Computed values

With r2SCAN+U, we obtain for monoclinic NiCaO3 (C2/c) (treated as non-magnetic) a formation energy of -1.81 eV per atom.
With r²SCAN, we obtain for monoclinic Ba2P7Br (P2_1/m) a magnetic moment of 0.00 μB per atom.
With RPBE against the same mixture, we obtain for marcasite LiO2 (Pnnm) (compare: mixture) an energy in RPBE above the mixture of its competing phases of 67 meV per atom.
With PBE, we obtain for orthorhombic Ni5SrSb3 (Cmcm) (compare: mixture) a volume in PBE of 18.27 Å³ per atom and a formation energy in PBE of -0.350 eV per atom.
Calculations on orthorhombic BePbO2 (Pca2_1) with r2SCAN+rVV10 yield a shear modulus of 22.8 GPa and a Young's modulus of 59.2 GPa.
With r²SCAN, we obtain for tetragonal AgLuSb2 (P4/nmm) a density of 9.16 g/cm³, a cohesive energy of 3.64 eV/atom and a states at Fermi level of 0.261 per eV per atom.
Calculations on RhBO3 (R-3c) with r2SCAN+rVV10 yield a volume of 8.9 Å³ per atom.
Calculations on tetragonal TiLiN2 (I-42d) with r²SCAN yield a magnetic moment of 0.25 μB per atom.
With PBE, we obtain for Nb3Fe (Pm-3n) a largest atomic moment of 1.25 μB, a magnetisation of 0.00 T, a size of the spin polarisation at Fermi level of 0.0 % and a lead of parallel spins over the best other order of -11 meV per magnetic atom.
Calculations on orthorhombic Al3AsP2 (Cmc2_1) with G₀W₀@r2SCAN, before the exciton yield a calculated band gap by G0W0, before the exciton of 2.94 eV.
With r2SCAN+U, we obtain for orthorhombic MnCdCl4 (Fdd2) a largest altermagnetic splitting of 0.43 eV, a mean altermagnetic splitting of 0.043 eV and a lead of the best altermagnetic order over the best other of 2.4 meV per magnetic atom.
With r2SCAN+U+rVV10, we obtain for orthorhombic TiCsBr4 (Cmcm) a density of 4.03 g/cm³ and an energy above competing phases of 101 meV/atom.
With PBE, we obtain for Mg3Ti2B10 (P6/mmm) a magnetic moment of 0.00 μB per atom.
With r²SCAN, we obtain for Li4CdIrO6 (C2) a magnetic moment of 0.00 μB per atom.
Calculations on rhombohedral Zn15Ni2La2 (R-3m) with r²SCAN yield a volume of 15.8 Å³ per atom.
Calculations on trigonal erbium bromide (P-31m) with r2SCAN+rVV10 yield a formation energy of -2.12 eV per atom. Measurements on ErBr3 (R-3) find a formation enthalpy of -838.9 kJ/mol (298 K).
Calculations on TlCuAu4S3 (Ibam) with r2SCAN+rVV10 yield a magnetic moment of 0.00 μB per atom.
With r²SCAN, we obtain for the (311) surface of ThOs2 (Fd-3m) a surface energy of 2.11 J/m².
With PBE, we obtain for C14 Be2V (P6_3/mmc) a volume of 9.7 Å³ per atom.
With r²SCAN, we obtain for HfTiO2 (P-6) a calculated band gap of 0.00 eV.
With r²SCAN, we obtain for C14 Laves phase Au2K a shear modulus of 24 GPa and a Young's modulus of 64 GPa.
Calculations on orthorhombic GaRhRuGe2 (Pcca) with HSE06 yield a calculated least direct gap of 0.36 eV.
With r²SCAN, we obtain for rhombohedral Au4PtGd (R3m) a magnetic moment of 1.21 μB per atom.
Calculations on rhombohedral ScBiK2Te4 (R-3m) with HSE06 yield a magnetic moment of 0.00 μB per atom.
With r2SCAN+rVV10, we obtain for tetragonal CoKO2 (P4/nmm) a largest atomic moment of 2.58 μB and a magnetisation of 0.00 T.
With r2SCAN+U, we obtain for KNa3U4O12 (Im-3) a largest atomic moment of 0.93 μB, a magnetisation of 0.00 T and a lead of parallel spins over the best other order of -12 meV per magnetic atom.
Calculations on tetragonal NbPmBa2O6 (I4/m) with r²SCAN (remark: 4f moments left out) yield a magnetic moment of 0.00 μB per atom.
With r²SCAN, we obtain for LiCr2H6 (P42/mnm) a formation energy of -0.09 eV per atom.
Calculations on orthorhombic NaCrO6S (Ama2) with r2SCAN+U yield a calculated band gap of 1.21 eV.
Calculations on triclinic NH2S2Cl3 (P1) with r2SCAN+D4 yield a magnetic moment of 0.00 μB per atom.
With PBE, we obtain for orthorhombic Pt3Rb2Se4 (Fmmm) a magnetic moment of 0.00 μB per atom.
Calculations on hexagonal Ga3Gd (P6_3/mmc) with r²SCAN yield a largest atomic moment of 7.10 μB, a magnetisation of 0.00 T, a size of the spin polarisation at Fermi level of 0.0 % and a lead of parallel spins over the best other order of -19 meV per magnetic atom.